First-principles data

crystal  space group  system  functional  remark  heat of formation [eV/atom]  measured
Sc4GeO8  C2/m  -  revPBE  doubtful: it includes the strain energy of another functional's geometry  -2.9  -
WPF  P-6m2  -  PBE+D3(BJ)  -  -0.4  -
TiPbPBr  -  sheet  SevenNet-l3i5 (machine-learned potential)  -  -0.7  -
Zn3SSe2  I-4m2  -  optB88-vdW  -  -0.8  -
LaAgOTe  P3m1  -  PBEsol  -  -1.5  -
rubidium hydrogen sulfate  P2_1/c  -  PBE  doubtful: it includes the strain energy of another functional's geometry  -1.5  formation enthalpy -1145.2 kJ/mol (298 K)
CdSTe4  Pmn2_1  -  SevenNet-0 (machine-learned potential)  doubtful: it relaxed to a cell whose proportions differ from the given one's by over 8%  -0.1  -
phenacite-type germanium nitride  -  -  PBE  -  0.0  Ge3N4 (phase not stated): formation enthalpy -15.7 kcal/mol (298 K)
ordered SnS0.75Se1.25  Cm  -  r²SCAN+D3(BJ)-ATM  doubtful: it includes the strain energy of another functional's geometry  -0.5  -
Ba3Al2HfO8  Cm  -  rSCAN  doubtful: it includes the strain energy of another functional's geometry  -3.1  -
ordered Ge0.875Si0.125  R3  -  SevenNet-l3i5 (machine-learned potential)  -  0.1  -
PdNiGeSi  P4mm  -  PBEsol  -  -0.4  -